Simulation summary

- O interstitial near the amorphous HfO2/amorphous InGaZnO4 interface, 0.7 Å into amorphous InGaZnO4 from interface 2, bonded to 1 Hf + 1 In + 1 O at charge +1 and to 2 Hf + 1 In at charge -2: HSE06 (remark: one site in one model; shallow levels aren't counted; the defect moves or rebonds away from this site) most stable defect charge state with the Fermi energy at the amorphous InGaZnO4 valence-band edge 1 e, stable charge q with the Fermi energy at the amorphous InGaZnO4 conduction-band edge -2 e
- vacant N site near the interface of SiO2 on both polar faces of GaN, in GaN, 3.2 Å from interface 2 (GaN (000-1), N face, against SiO2), 4 Ga neighbours: r²SCAN (remark: one site in one model; a metastable level in HSE06; not converged with the cell's size; the same calculation in HSE06 missed its lab check) ε(+3/+2) − E_VBM, GaN 0.35 eV, ε(+2/+1) − E_VBM, GaN 0.25 eV
- clean p(2×2)-reconstructed Si(100) surface with asymmetric dimers, gain peak (mostly the bend of CH bonded to two C and Hf) in the infrared difference spectrum (after less before, reacting groups only, field normal to the surface, 20 cm-1 line width) of the step HfCp(NMe2)3 → Hf(C5H5)(NMe2)2* + NMe2*, 1.2 nm² per periodic cell: r2SCAN+rVV10 (remark: the product may have lower forms) harmonic frequency 1034 cm^-1
- reaction Ni(cyclo[C(CHCH3)CHCHCHCH])(EtCp)* → Ni(EtCp)* + cyclo[C(CHCH3)CHCHCHCH]* on Ni/Si-terminated NiSi(010) (axes b < a < c): rev-vdW-DF2 (remark: this method missed its lab check; an adsorbate's ring lies on the surface, and has nearly left its metal; the surface itself rearranges) Ea from the adsorbed reactant 0.33 eV